## Al3P2As (P3m1, No. 156)
r2SCAN+D3(BJ) results
calculated band-gap energy: 1.7 eV

## SrCdPF (P4/nmm, No. 129), cell parameters taken from BaCdPF
B3LYP results
calculated band-gap energy: 2.0 eV

## In2ClI (P4/mmm, No. 123)
HSE06@PBE results
calculated band-gap energy: 1.3 eV

## Cd4As2S (P3m1, No. 156), ε_biax = -2% in the (0001) plane
PBE results
calculated band-gap energy: 0.0 eV